{"compound": "diamond (carbon)", "system": "rhodium substitutional, charge +1, no free-carrier scattering, 1e20 defects/cm³", "method": "HSE06 (partly with r²SCAN force constants) + T-matrix and Boltzmann transport", "remark": "the same calculation in r2SCAN missed its lab check on dopants that give free carriers; from a small supercell, whose images affect the defect strongly", "drop in κ_lat at T = 300 K [%]": 77, "excess thermal resistivity at 300 K [m K/kW]": 1.3}
{"compound": "gas-phase reaction CH3CHCH2 → CH2CHCH2 + H", "method": "optB88-vdW//PBE0-D3(BJ)", "ΔH_298K of reaction [kJ/mol]": 352.7}
{"compound": "am-SiO2 with a surface OH concentration of 4.1 per nm²", "system": "C atom (in C4H12N, which has no bond to the surface; bonded to 3 H and C; 2.0 Å below the adsorbate-free surface's top heavy atom) of reacted HNEt2 (turned into C4H12N (with H from the slab, with no bond to the surface)), coverage 0.69 per nm²", "method": "HSE06 ΔSCF on r²SCAN+rVV10 geometries", "remark": "its lab check passed, but had no case like this; one small patch, and a learned potential made the glass; the surface is metastable, as it has a lower form; other products may be lower", "C 1s XPS binding energy referred to the vacuum level of the surface before adsorption and calibrated to a single measured peak [eV]": 290.42}
{"compound": "Cl at the (221)[1-10] Σ9 STGB of fcc Rh", "system": "substituting for Rh, 1.15 solute atoms per nm²", "method": "PBEsol + Landauer transport", "remark": "the same calculation in r2SCAN missed its lab check on pure metals' clean boundaries; may not be converged", "ΔγGB (specific resistance change from the clean GB) [fΩ m²]": 0.034, "RA [fΩ m²]": 0.442, "1 − T̄ (T̄ = mean electron transmission probability) [%]": 49.8, "ballistic Landauer conductance per unit area [×10¹⁵ S/m²]": 1.128}
{"compound": "InGaZnO4 quenched into the amorphous state at 270 K ps⁻¹", "system": "Zn atom (bonded to 4 O; 3.52 Å from the defect) at an O vacancy holding one H (charge +1; as H on metal; the missing O was bonded to 1 In and 3 Zn; nearest metals Zn at 1.9 Å, Zn at 2.3 Å, In at 2.6 Å, Zn at 2.9 Å and Ga at 3.2 Å)", "method": "r2SCAN", "remark": "not checked against measurements; a learned potential made the glass; includes a lasting rearrangement of the glass; without the cell's charged background, about 0.2 eV higher per unit of positive charge; with the core hole its sign may differ", "initial-state chemical shift of the Zn 1s binding energy from its mean in the defect-free film [eV]": -0.42, "change in the atom's initial-state Zn 1s binding energy on introducing the defect [eV]": -0.16}
{"compound": "gaseous Ti(OiPr)3", "system": "name: triisopropoxotitanium", "method": "ωB97X-D3(BJ)", "E_ZPE [eV]": 8.046}
{"compound": "zirconium oxide", "space_group": "P4_2/nmc, tetragonal", "system": "vanadium substitutional on zirconium", "method": "HSE06", "r_min(V–O), charge state q = -2 [Å]": 2.10, "off-centre displacement of the V atom at charge -2 [Å]": 0.30, "r_min(V–O), charge state q = -3 [Å]": 2.03, "off-centre displacement of the V atom at charge -3 [Å]": 0.29}
{"compound": "Si surface vacancy on CaSi2(0001) (R-3m, Si-terminated)", "system": "ideal cut, lowest-energy termination", "method": "PBEsol + transition-state theory with r²SCAN vibrations", "remark": "the same calculation in r2SCAN missed its lab check on pure metals' adatoms; this ideal face wouldn't be stable in equilibrium", "log10 D_defect (cm²/s) at 300 °C": -1.5, "log10(δD_s / cm³ s⁻¹) at 100 °C, stoichiometric crystal": -23.6, "log10(δD_s / cm³ s⁻¹) at 300 °C, stoichiometric crystal": -18.1, "log10(δD_s / cm³ s⁻¹) at 400 °C, stoichiometric crystal": -16.5}
{"compound": "amorphous multicomponent oxide with In, Ga and Zn cations in a mole ratio of 1:3:2", "system": "O atom (neighbours Zn at 1.89 Å (which has 4 O), In at 2.03 Å (6 O), In at 2.18 Å (5 O)), defect-free, quenched sample 1, 1 eV broadening, energy scale calibrated to ZnO's measured peak", "method": "r²SCAN with half a core hole", "remark": "such values missed their lab check; a learned potential made the glass", "O K-edge XANES peak energy (peak 5 of 5) [eV]": 547.1}
{"compound": "process HC3N(g) + e⁻ → CHCC(g) + N⁺(g) + 2e⁻", "system": "parent molecule: cyanoacetylene", "method": "ωB97M-V//ωB97X-D3(BJ)", "thermochemical threshold Eth(0 K) [eV]": 22.90}
{"compound": "the reaction BH2OH* → BH2* + OH* on Ru(0001)", "method": "r²SCAN+rVV10//rev-vdW-DF2", "remark": "not checked against measurements", "reaction energy relative to isolated adsorbed species, without coadsorbate interactions [eV]": 0.72}
{"compound": "barium-doped tetragonal Hf0.5Zr0.5O2 (space group P42/nmc) with Ba on 6.25% of its cation sites and compensating vacancies on 3.12% of its O sites", "system": "clamped to the polar phase's (001) plane at +2% biaxial strain, in its own lowest orientation, one quasi-random Hf15Zr15Ba2O62 cell", "method": "r²SCAN+rVV10", "remark": "this method missed its lab check; the tetragonal cell is distorted, and is tetragonal only on average", "average clamped static dielectric constant": 29.9, "static permittivity normal to the film at fixed strain, with its fourfold axis in the film's plane": 34.2, "smallest principal static relative permittivity, strain-clamped": 23.2, "middle principal static relative permittivity at fixed strain": 31.1, "highest principal component of the static clamped-strain permittivity": 35.4}
{"compound": "4H-SiC(0001), with one H on each top Si atom", "system": "reaction Si-H* + RuCp2 → Si-Ru(C5H5)* + CpH (RuCp2 = bis(cyclopentadienyl)ruthenium), 0.98 nm² cell", "method": "rev-vdW-DF2//r²SCAN+rVV10", "remark": "not checked against measurements; on the hexagonally stacked one of this polytype's two terraces", "E(separated products) − E(separated reactants) [eV]": 1.54}
{"compound": "gadolinium-doped tetragonal Hf0.5Zr0.5O2 (space group P42/nmc) with Gd on 6.25% of its cation sites and compensating vacancies on 1.56% of its O sites", "system": "clamped to the polar phase's (111) plane at +2% biaxial strain, in its own lowest orientation, one quasi-random Hf15Zr15Gd2O63 cell", "method": "r²SCAN+rVV10", "remark": "not checked against measurements; the tetragonal cell is distorted, and is tetragonal only on average", "shortest axis of the pseudocubic unit cell [Å]": 5.121, "intermediate edge length of the pseudocubic cell [Å]": 5.145, "long-axis lattice parameter of the pseudocubic cell [Å]": 5.227}
{"compound": "oxygen vacancy in amorphous In–Ga–Zn–O (In:Ga:Zn = 1:4:1)", "system": "mean over 9 sites with 3 Ga around the O site", "method": "HSE06", "remark": "a learned potential made the glass; not checked against measurements; the RPA puts such levels lower in energy; some of its traps are shallow in r2SCAN, and may ionise in a larger cell", "(+2/0) charge transition level below the CBM [eV]": 0.12}
{"compound": "amorphous In-Zn oxide (In:Zn = 1:1)", "system": "O atom (bonded to 2 In and 2 Zn; 3.98 Å from the defect) at interstitial H (charge -1; as a hydroxyl; nearest metals In at 2.6 Å, Zn at 2.6 Å, In at 2.6 Å, Zn at 2.7 Å and In at 2.9 Å)", "method": "HSE06 on r²SCAN geometries", "remark": "such values missed their lab check; a learned potential made the glass; it may ionize in a larger cell; metals trap two of the electrons, and in HSE06 such forms are almost never as stable as charge +1", "¹⁷O NMR quadrupolar coupling parameter C_Q [MHz]": 2.79}
{"compound": "aqueous-phase redox equilibrium [Co(OH)2(H2O)4]⁺ + e⁻ ⇌ [Co(OH)2(H2O)4]⁰", "method": "ωB97M-V/C-PCM//B3LYP-D4 with no outer waters and a literature proton hydration energy", "remark": "the same calculation in ωB97M-V/SMD missed its lab check", "E°_red (vs. SHE) [V]": 1.25}
{"compound": "gaseous BiMe2(NMe2)", "method": "PBE0-D3(BJ)", "permanent dipole moment [D]": 0.93, "E_HOMO [eV]": -5.84, "calculated frontier orbital energy gap [eV]": 5.47, "zero-point energy (ZPE) [kJ/mol]": 401.0, "standard molar entropy at 298 K [J/(mol K)]": 432, "strongest infrared absorption peak, harmonic wavenumber [1/cm]": 3012}
{"compound": "Pca21-phase Hf0.5Zr0.5O2 doped with 6.25% La and 3.12% Si (cation-site basis) and containing 1.56% compensating O vacancies (O-site basis)", "system": "stress-free, one quasi-random Zr15Hf14La2SiO63 cell", "method": "r2SCAN", "remark": "not checked against measurements", "Hill average of the bulk modulus, KH [GPa]": 189, "Hill-averaged shear modulus [GPa]": 89}
{"compound": "Al substituting for Si at the (211) twin boundary in C11b WSi2", "system": "one solute atom per 0.85 nm²", "method": "r2SCAN", "remark": "not checked against measurements", "Rice-Wang ΔW_sep per solute, most favorable free-surface site on either side of the fracture (< 0 embrittling) [eV]": 0.72, "W_sep(segregated) − W_sep(clean), solute at the lowest-energy site on either fracture surface [J/m²]": 0.13, "free surface segregation energy E_seg (bulk WSi2 substitutional reference, solute in its lowest-energy site on either fracture surface, exothermic negative) [eV]": 0.08}
{"compound": "transition state of the gas-phase silylation Ta((CH3)3CN)(N(CH3)2)3 + Si2H6 → Ta((CH3)3CN)(N(CH3)2)2(SiH3) + SiH3N(CH3)2", "system": "singlet path", "method": "ωB97X-D3(BJ)", "length of the developing silicon–nitrogen bond [Å]": 1.87, "Mayer bond order of the developing silicon–nitrogen bond": 0.75}
{"compound": "BN", "space_group": "F-43m", "system": "interstitial H, charge +1, Cs symmetry, atom: the defect's H, with 1 N and 1 B as neighbours", "method": "r2SCAN", "∠N–H–B [°]": 131, "H···A distance (A = nearest acceptor faced by N–H, here N) [Å]": 1.73, "N···N distance to the nearest acceptor that the N–H bond points toward [Å]": 2.73, "angle at H between the donor N and the nearest acceptor (N) that the N-H group faces [°]": 173}
{"compound": "on Ir(211), the step Ir(cyclo-CCHCHCHCH)(CO)2(a) → Ir(CO)2(a) + cyclo-CCHCHCHCH(a)", "method": "r²SCAN+rVV10//rev-vdW-DF2", "remark": "the same calculation in rev-vdW-DF2 missed its lab check; no saddle, and the path may rise further", "barrier along the proposed path, relative to the adsorbed reactant [eV]": 0.48}
{"compound": "α-Al2O3", "space_group": "R-3c", "system": "C on Al's site next to N on O's site, charge -1, spin 1/2, about C1 symmetry, nucleus: Al with 5 O at 1.87 to 1.99 Å and 1 N at 2.01 Å, 2.87 Å from the atom with the most spin", "method": "PBEsol on HSE06 geometries", "remark": "this charge is never the stable one; the isotropic part lacks core polarization", "isotropic hyperfine parameter a for ²⁷Al [MHz]": 44.0, "b(²⁷Al) = (A∥ − A_iso)/2 [MHz]": 3.22}